First-principles data

With r2SCAN, from the Fermi surface, we obtain for β-MoGe2 (I4/mmm) a ⟨ħω_p⟩ of 2.21 eV.